Computed values

TlCrTe2 [P-3m1] was studied in r2SCAN+DMFT at 600 K with a fixed double counting, paramagnetic, where its paramagnet's gap by DMFT equals 0.0 eV, its largest instantaneous local moment along one axis by DMFT equals 3.60 μB and its paramagnet's largest lasting local moment along one axis by DMFT equals 3.40 μB.

ScFe6Sn6 [P6/mmm] was studied in r2SCAN+DMFT at 600 K with a fixed double counting, paramagnetic, where its paramagnet's gap by DMFT equals 0.0 eV, its largest instantaneous local moment along one axis by DMFT equals 2.22 μB and its lasting local moment by DMFT equals 1.59 μB.

Within r2SCAN+DMFT at 600 K with a fixed double counting, paramagnetic, VCo2B4 [Immm] is found to have a paramagnet's gap by DMFT of 0.0 eV, a mass enhancement by DMFT of 1.24, an instantaneous local moment by DMFT of 1.736 μB and a lasting local moment by DMFT of 0.08 μB.

Within r2SCAN+DMFT at 600 K with a fixed double counting, paramagnetic, FeCo2Sn3 [Pmma] is found to have a paramagnet's gap by DMFT of 0.0 eV, a largest instantaneous local moment along one axis by DMFT of 2.13 μB and a paramagnet's largest lasting local moment along one axis by DMFT of 1.45 μB.

Within r2SCAN+DMFT at 600 K with a fixed double counting, paramagnetic, Mo3Mn3B8 [Pmm2] is found to have a paramagnet's gap by DMFT of 0.0 eV, a largest instantaneous local moment along one axis by DMFT of 2.41 μB and a paramagnet's largest lasting local moment along one axis by DMFT of 1.65 μB.

BiPd2Te3 [P-3m1] was studied in r2SCAN+DMFT at 600 K with a fixed double counting, paramagnetic, where its paramagnet's gap by DMFT equals 0.0 eV, its mass enhancement by DMFT equals 1.02, its electronic heat capacity coefficient γ by DMFT, per formula unit equals 6.4 mJ/(mol K²), its instantaneous local moment by DMFT equals 0.801 μB and its lasting local moment by DMFT equals 0.05 μB.

Gd2CoSn4 [Amm2] (double counting: fixed, bands: pbesol, kelvin: 600) was studied in PBEsol+DMFT at 600 K with a fixed double counting, paramagnetic, where its paramagnet's gap by DMFT equals 0.0 eV, its mass enhancement by DMFT equals 1.18, its electronic heat capacity coefficient γ by DMFT, per formula unit equals 10.6 mJ/(mol K²), its paramagnet's largest lasting local moment along one axis by DMFT equals 0.21 μB and its largest instantaneous local moment along one axis by DMFT equals 1.37 μB.

Co4GaGe3 [R3] was studied in PBEsol+DMFT at 600 K with a fixed double counting, paramagnetic, where its paramagnet's gap by DMFT equals 0.0 eV, its mass enhancement by DMFT equals 1.56, its electronic heat capacity coefficient γ by DMFT, per formula unit equals 30.9 mJ/(mol K²), its instantaneous local moment by DMFT equals 1.387 μB and its lasting local moment by DMFT equals 0.28 μB.